Calculated properties

Task: estimate the r2SCAN result for Zn substituting for Ru at the Σ3 (111)[1-10] symmetric tilt grain boundary in CsCl-type RuAl (6.49 solute atoms per nm²).
Answer: minimum Zn–Ru separation 2.46 angstrom, minimum Zn–Al separation 2.60 angstrom, Bader partial charge on the Zn solute -0.45 e and increase in normal expansion over the pure, solute-free grain boundary 0.13 angstrom

Q: What does ωB97M-V//r2SCAN+rVV10 give for BCl3 adsorbed on AlN(10-10), with one NH2 on each top Al and one H on each top N (coverage 1.08 per nm², intact) (remark: not checked against measurements)?
A: The E_ads (negative for stable adsorption) is -1.84 eV.

Task: estimate the rev-vdW-DF2//r2SCAN+rVV10 result for the reaction SiH4 → SiH3* + H* (dissociative adsorption) on bare Co(0001) facet (0.84 nm² supercell) (remark: not checked against measurements).
Answer: reactant adsorption energy (negative if bound) -1.84 eV, overall reaction energy, from the separated reactants to the product -2.04 eV and reaction energy relative to the separated reactants, product at the best site found -2.09 eV

Task: estimate the r2SCAN result for Os_Ag at the (111) intrinsic stacking fault in Ag (space group Fm-3m, no. 225).
Answer: m_Os away from the fault (bulk-like site) 0.88 Bohr magnetons

Task: estimate the ωB97M-V//ωB97X-D3(BJ) result for gaseous InBr3(C2H4) (name: tribromo(ethylene)indium).
Answer: ΔE for relaxation of the anion from the neutral geometry to a weakly bound fragment complex -1.35 eV

Q: What does RPBE//rev-vdW-DF2 give for SiH2CH3 adsorbed on Ni-terminated δ-Ni2Si(100) (axes b < a < c) precovered with 2.9 PF3 per nm² (1.05 nm² cell) (remark: the same calculation in rev-vdW-DF2 missed its lab check on clean surfaces; the layer rearranges into a higher form than its reference, and a lower one may exist)?
A: The formation energy taking CH4(g), SiH4(g) and H2(g) as reference states is -0.54 eV and the ΔΔE_ads vs. clean surface (positive = weaker binding) is 0.40 eV.

Q: What does rev-vdW-DF2 give for HCHO adsorbed on Mo(110) precovered with 1.1 PhMe per nm² (supercell area of 1.75 nm²)?
A: The net atoms-in-molecules (AIM) charge of the adsorbate is -1.02 e, the Δφ on adsorption is -0.08 eV and the highest adsorbate normal-mode frequency (harmonic approximation) is 2938 cm⁻¹.

Task: estimate the HISS result for an O vacancy with added F near the SiO2/Si(001) interface (model 3) (0.4 Å into the a-SiO2 from interface 1) (remark: one site in one model; the passivant doesn't stay bonded at the defect; its rebonding leaves an atom further out short of a bond; its depth differs with its charge; not checked against measurements).
Answer: E_b(F) at constant q = 0 (vs. free F atom, E_b > 0 means bound) 4.63 eV, energy gained on binding a free fluorine atom when the Fermi level lies at silicon mid-gap 4.63 eV and F binding energy with respect to the isolated atom, Fermi energy at the conduction-band edge of Si (positive if binding is favourable) 4.63 eV

Task: estimate the PBEsol ΔSCF on r2SCAN+rVV10 geometries result for a surface O atom (bonded to H and Ta, and to Hf of the adsorbate; donating an H bond to O; 1.1 Å below the adsorbate-free surface's top heavy atom) beside the adsorbed product of the step O-Hf(NEtMe)3* + H2O → O-Hf(NEtMe)2(OH)* + HNEtMe (earlier: Hf(NEtMe)4 binds at O-H and loses NEtMe as HNEtMe) on a-Ta2O5 (4.7 OH/nm²) (0.79 nm⁻² coverage) (remark: its lab check passed, but had no case like this; one small patch, and a learned potential made the glass; the surface is metastable, as it has a lower form; the product may have lower forms).
Answer: O 1s BE (vs. E_vac of the adsorbate-free surface, one-point calibration to experiment) 536.34 eV and O 1s CLS relative to the substrate component 1.00 eV

Task: estimate the r2SCAN molecular dynamics result for one impact of a neutral 15 eV Ar atom on clean MgO(100) (incident along the normal, aimed at a point 0.1 Å from the highest Mg atom, on a line that passes 0.10 Å from Mg at the top and 0.09 Å from O 2.1 Å below the top, slab at 0 K) (remark: not checked against measurements; one trajectory, not a mean).
Answer: number of substrate bonds left broken 0.00

Task: estimate the binary-encounter-Bethe (BEB) theory on G0W0 levels//ωB97X-D3(BJ) result for gaseous CF3CH2OH (name: 2,2,2-trifluoroethanol) (remark: not checked against measurements).
Answer: total EI cross section (100 eV) 9.24 Å², total EI cross section (200 eV) 8.32 Å², total EI cross section (500 eV) 5.40 Å² and total EI cross section (1000 eV) 3.42 Å²

Task: estimate the rev-vdW-DF2 result for an ordered monolayer of the phosphonic acid C4H11O3P (R-PO(OH)2 → RPO3H* + ½ H2, R = butyl) on bare Ru(10-10) (4.36 molecules per nm², 1 per cell) (remark: this kind of calculation missed its lab check; such changes were mostly too negative).
Answer: work function change upon coating -1.56 eV

Q: What does LAK with a full core hole on r2SCAN geometries give for an O atom (neighbours Ga at 1.85 Å (which has 4 O), In at 2.11 Å (5 O), In at 2.12 Å (6 O)) in reduced-density amorphous InGaZnO4 (ρ = 4.75 g cm⁻³) (defect-free quenched configuration #8, spectral broadening 1 eV, measured ZnO peak used as the energy calibration standard) (remark: not checked against measurements; a learned potential made the glass)?
A: The cross section at the 1st of 3 maxima in the O K-edge NEXAFS spectrum is 0.91 Mb, the oxygen K-edge photoabsorption cross section at peak 2 of 3 is 0.83 Mb and the photoabsorption cross-section σ at the 3rd of 3 O K-edge peaks is 0.46 Mb.

Q: What does r2SCAN give for an O atom (bonded to 3 Ga; 2.08 Å from the defect) at an O vacancy (charge 0; the missing O was bonded to 3 Ga; nearest metals Ga at 1.6 Å, Ga at 1.7 Å, Ga at 2.1 Å, Zn at 2.8 Å and Ga at 3.0 Å) in amorphous GaZnO_x (Ga/Zn = 5/1) (remark: not checked against measurements; a learned potential made the glass; with the core hole its sign may differ)?
A: The initial-state O 1s binding energy relative to the average for oxygen in the defect-free film is -0.23 eV and the initial-state oxygen 1s core-electron binding energy minus that of the same atom without the defect is 0.26 eV.

Task: estimate the optB88-vdW//rev-vdW-DF2 result for the surface reaction SiH3CH3(ads) → SiH2CH3(ads) + H(ads) on Ni/Si-terminated NiSi(111) initially covered with CH2CHCH2 at 1.7 per nm² (supercell area of 1.16 nm²) (remark: not checked against measurements).
Answer: ΔE of reaction with adsorbates at infinite separation -1.18 eV

Q: What does HSE06 on r2SCAN geometries give for a Ga atom (bonded to 4 O at 1.84 to 1.89 Å) in amorphous In-Ga oxide (In:Ga = 1:1) (defect-free, quenched sample 8) (remark: such values missed their lab check; a learned potential made the glass)?
A: The NQCC C_Q for Ga-71 is 20.0 MHz.

Task: estimate the scalar-relativistic MP2 result for an isolated system of one neutral lanthanum atom and one neutral rhenium atom (zero of energy at infinitely separated atoms, lowest electronic state obtained) (remark: not checked against measurements; lacks spin-orbit coupling, which matters here; less sure, as one determinant describes the pair poorly; far from CCSD(T), as second order isn't enough).
Answer: pair potential V(r) at r = 2.2 Å -4.347 eV

Q: What does transition-state theory with Eckart tunneling on ωB97M-V//ωB97X-D3(BJ) give for the gas-phase ligand exchange Mo((CH3)3CN)2(N(CH3)2)2 + SiH(CH3)3 → MoH((CH3)3CN)2(N(CH3)2) + Si(CH3)3(N(CH3)2) (remark: not checked against measurements)?
A: The log10 rate constant (cm3 molecule-1 s-1, 100 °C, high-P limit) is -27.0, the log10 rate constant (cm3 molecule-1 s-1, 200 °C, high-P limit) is -25.0, the log10 rate constant (cm3 molecule-1 s-1, 300 °C, high-P limit) is -23.6 and the log10 rate constant (cm3 molecule-1 s-1, 400 °C, high-P limit) is -22.6.

Task: estimate the HSE06 result for the complex formed by B on the Si site and Mg on the Si site in 4H-SiC (4H polytype, charge +1, spin 1, on the quasi-cubic site of Si and the quasi-cubic site of Si, about C1 symmetry, nucleus: Si with 4 C at 1.85 to 1.88 Å, 1.85 Å from the atom with the most spin) (remark: the isotropic part lacks core polarization).
Answer: smallest-magnitude principal value of the ²⁹Si hyperfine tensor 14.0 MHz, intermediate-magnitude principal value of the ²⁹Si hyperfine tensor 14.1 MHz and largest-magnitude principal component of A(²⁹Si) 14.7 MHz

Task: estimate the PBEsol ΔSCF on r2SCAN+rVV10 geometries result for a C atom (bonded to H, N and C; one of 2 alike) of intact adsorbed pyridine on (2×1)-reconstructed Si0.5Ge0.5(100) with each dimer atom capped by a single Cl (0.82 nm⁻² coverage) (remark: not checked against measurements; one random arrangement of the alloy; a bond of the surface opens; less sure, as electrons probably drifted into a level that the hole pulls down).
Answer: core-level C 1s binding-energy shift relative to C bonded to H, N and C in gaseous pyridine 0.39 eV

Q: What does HSE06 give for In on Ga's site next to interstitial F in wurtzite GaN (space group P63mc) (charge 0, spin 1/2, about C1 symmetry, nucleus: N with 3 Ga at 1.90 to 1.99 Å and 1 F at 2.19 Å, with the most spin) (remark: this charge is never the stable one)?
A: The p contribution to the site's PAW-sphere spin magnetisation is 0.556 electrons.

Q: What does LAK on r2SCAN geometries give for an O atom (neighbours Zn at 1.94 Å (which has 4 O), In at 2.06 Å (2 O), In at 2.10 Å (6 O); 3.34 Å from the defect) at an O vacancy holding one H (charge 0; as H on metal; the missing O was bonded to 1 In, 1 Ga and 1 Zn; nearest metals Ga at 1.7 Å, Zn at 1.9 Å, In at 2.5 Å, In at 3.7 Å and In at 3.9 Å) in amorphous In-Ga-Zn oxide (In:Ga:Zn = 2:1:1) (remark: not checked against measurements; a learned potential made the glass; it may ionize in a larger cell; this form is never the stable one in HSE06)?
A: The A_iso(¹⁷O) is -55.2 MHz, the ¹⁷O hyperfine principal value (smallest in magnitude) is -43.9 MHz, the ¹⁷O HFC tensor principal value of intermediate magnitude is -44.2 MHz and the principal ¹⁷O HFCC (largest in magnitude) is -77.5 MHz.

Task: estimate the LAK on r2SCAN geometries result for an In atom (bonded to 5 O; to 6 O without the defect; 2.47 Å from the defect) at an O vacancy (charge +2; the missing O was bonded to 1 In and 3 Zn; nearest metals Zn at 1.8 Å, In at 2.5 Å, Zn at 2.5 Å, Zn at 2.6 Å and In at 3.3 Å) in amorphous InZnO_x (In/Zn = 1/2) (remark: such values missed their lab check, which had only other elements; a learned potential made the glass; includes a lasting rearrangement of the glass).
Answer: ¹¹⁵In NMR quadrupolar coupling parameter C_Q 79 MHz

Task: estimate the r2SCAN on HSE06 geometries result for Mo on the In site in bixbyite In2O3 (space group Ia-3, no. 206) (charge +1, spin 1, on the In site with 6 O at a mean 2.19 Å, about C2 symmetry, nucleus: In with 6 O at 2.17 to 2.26 Å, 3.82 Å from the atom with the most spin, mean of 2 alike).
Answer: NQCC of ¹¹⁵In 147 MHz and Voronoi atomic spin population ρ 0.003 electrons